Simulation summary

MgO (magnesium monoxide), N–vacancy defect pair (N(O)–V(O)), charge +2, spin 1/2, about C2 symmetry, nucleus: Mg with 4 O at 1.96 to 2.09 Å and 1 N at 2.07 Å, 2.07 Å from the atom with the most spin, mean of 2 alike by HSE06 (remark: the isotropic part lacks core polarization) => isotropic ²⁵Mg hyperfine coupling a 4.47 MHz, axial ²⁵Mg hyperfine coupling b (A∥ = a + 2b) -0.24 MHz